Computed values

Within PBE, Hf₃ZrO₈ (space group P4̄2m) (-0.5% (001) biaxial strain) (remark: doubtful) is found to have a hole effective mass (harmonic mean over directions) of 1.266 m_e.

In experiments on FeCl3 (rhombohedral) at ambient pressure, the ordered moment is 4.3 μB (for Fe, neutron diffraction). FeCl3 (space group Pm-3m) (at 2 GPa) was studied in PBE, where its largest on-site spin moment equals 3.563 μ_B.

Cs5SeCl3 (space group P-62m) was studied in MACE-MPA-0+D3(BJ) (machine-learned potential) (remark: without LO-TO splitting), where its highest phonon wavenumber at q = 0 (without LO–TO splitting) equals 183 cm-1.

MnSnSe₃ (space group R3) (antiferromagnetic order between adjacent (0001) planes) was studied in r2SCAN, where its DOS within ~0.2 eV of E_F equals 0.470 states/eV per atom, its spin polarization P close to the Fermi level equals -48.20 % and its largest on-site spin moment equals 4.283 μ_B.